Calculations on Mg17InAl3Sn3 (C2) with GGA-PBE yield a length of lattice vector a of 12.12 Å, a unit-cell edge length b of 10.78 Å and a lattice parameter c of 8.178 Å. With GGA-PBE, we obtain for a sheet of TiSnS4 (under -3% of biaxial strain in its plane) a length of lattice vector a of 3.446 Å, a unit-cell edge length b of 6.117 Å and a distance between the outermost atomic planes of 2.995 Å. Calculations on antimony at the arsenic position (site 3 of 5) in ordered ZrAs<sub>1.25</sub>P<sub>0.75</sub> (Pm) (x_Sb = 10%) with DFT-LDA yield a length of lattice vector a of 6.657 Å, a unit-cell edge length b of 3.606 Å, a lattice parameter c of 8.932 Å, a mean dopant-site bond length (CN = 8) of 2.777 Å and a volumetric strain based on volume per atom of 1.888 %. Calculations on In<sub>4</sub>P<sub>2</sub>AsSb (Pmm2) with GGA-PBE yield a length of lattice vector a of 4.367 Å, a unit-cell edge length b of 8.757 Å, a lattice parameter c of 6.186 Å, a ρ of 5.039 g cm⁻³, a nearest-neighbor distance averaged over all atoms of 2.647 Å and an average distance d<sub>avg</sub> from In to the 4 nearest atoms of 2.681 Å. Calculations on TaNb<sub>2</sub>Ru<sub>9</sub> (P-3m1) with GGA-PBEsol yield a length of lattice vector a of 5.446 Å, a lattice parameter c of 6.674 Å, a ρ of 12.37 g cm⁻³, a nearest-neighbor distance averaged over all atoms of 2.722 Å and a smallest interatomic separation of 2.722 Å. With PBE+D3(BJ), we obtain for Hf₂SSeTe₂ (Cm, No. 8) a length of lattice vector a of 26.34 Å, a unit-cell edge length b of 3.759 Å and a lattice parameter c of 6.519 Å. Calculations on titanium at the niobium position (next to 6 N) in Nb<sub>3</sub>CN<sub>2</sub> (P-6m2) (1-in-12 replacement) with GGA-PBEsol yield a length of lattice vector a of 2.959 Å, a lattice parameter c of 8.501 Å, a mean dopant-site bond length (CN = 6) of 2.188 Å and a volumetric strain based on volume per atom of -0.795 %. Calculations on aluminum at the silicon position in Ge<sub>2</sub>Si (C2/m) (x_Al = 8.33%) with GGA-PBEsol yield a length of lattice vector a of 13.13 Å, a unit-cell edge length b of 3.964 Å, a lattice parameter c of 5.628 Å, a mean dopant-site bond length (CN = 4) of 2.443 Å and a volumetric strain based on volume per atom of 0.673 %.